DFT results

## HgZn3S4 in P-4m2, +2.4% isotropic strain within the (001) plane
PBEsol results
strain along the (001) plane normal: -3.109 %

## Ti3Pt3Ge2Si in I-4m2, +3% isotropic strain within the (001) plane
PBE results
strain along the (001) plane normal: -3.410 %

## CuO in P42/mmc, -1.2% isotropic strain within the (001) plane
PBEsol results
strain along the (001) plane normal: 0.943 %

## Ba2SrTi3O9 in P4mm, +2.4% isotropic strain within the (001) plane
PBEsol results
strain along the (001) plane normal: -2.392 %

## ZrTaCu2 in P4mm, +2% isotropic strain within the (001) plane
PBEsol results
strain along the (001) plane normal: -3.309 %

## LiZr2NiIn in Cmmm, -1% biaxial strain in the (001) plane
PBE results
strain along the (001) plane normal: 1.098 %

## Be12Co in I4/mmm, -0.5% isotropic strain within the (001) plane
PBEsol results
strain along the (001) plane normal: 0.090 %

## Ba2Mn2Sb3Bi in I4mm, +3% biaxial strain in the (001) plane
PBE results
strain along the (001) plane normal: -2.677 %